Calculated properties

non-crystalline HfO<sub>2</sub> with 6.7 surface OH groups per square nanometer, reaction C5H13O2Si* + H2O → C5H14O3Si + H* at a full inhibitor layer of trimethoxy(propyl)silane (bound by Si(nPr)(OMe)3 + H* → SiC5H13O2* + CH4O; 2.5 per nm²), 1.19 nm² cell | optB88-vdW//r2SCAN+rVV10 (remark: r2SCAN+rVV10 missed its lab check on layers' densities and losses; a higher saddle may lie on the way; one patch of a glass that a learned potential made) | reaction barrier from the adsorbed state 1.50 eV | E<sub>TS</sub> − E(separated reactants) 0.87 eV
amorphous Al2O3, reaction Al-O + CH3OH → Al-OCH3 + H-O of one molecule with one Al-O bond, at one 1.73 Å bond picked for a low transition state, with the attacked Al bonded to 4 O, and the leaving O to 3 Al at angles of 127° and 134° to the bond | r2SCAN on r2SCAN+rVV10 geometries (remark: barely checked against measurements; a learned potential made the glass; other bonds change too; probably about 0.2 eV too low, to judge by coupled cluster on molecules; the search is unsure in glasses with a metal; includes the molecule's move from another atom, where it may react more easily; the attacked bond doesn't fully break) | activation energy relative to the molecule's lowest-energy state next to the bond 0.32 eV
SiO<sub>2</sub>(101) surface in the α-cristobalite phase with a silanol number of 4.9 OH/nm² (single silanols), etch step (*O)3SiF + COF2(g) → (*O)2SiF2 + *OCOF (COF2 breaking the Si-O back bond), 1.63 nm² cell | RPBE//r2SCAN+rVV10 (remark: r2SCAN+rVV10 missed its lab check on barriers) | activation energy E<sub>a</sub> with respect to the adsorbed reactant state 2.20 eV | relative TS energy (separated reactants = 0) 2.17 eV | E<sub>a</sub>,rev 1.24 eV
Si<sub>0.5</sub>Ge<sub>0.5</sub>(100)(2×1) with one H per dimer atom, etch step (*Ge)2(*SiH)GeH + H2O(g) + H2O(g) → (*Ge)2(*SiH)Ge(OH) + H2(g) + H2O(g) (H2O replacing H, with a second H2O as the proton's relay), 1.22 nm² cell | HSE06-D3(BJ)//r2SCAN+rVV10 (remark: r2SCAN+rVV10 missed its lab check on barriers; one random arrangement of the alloy) | energy barrier from the adsorbed state 1.81 eV | transition-state energy vs. reactants at infinite separation 1.23 eV | E<sub>TS</sub> − E<sub>products</sub>(ads) 1.65 eV | overall barrier including desorption (largest rise from any state to a later one) 1.81 eV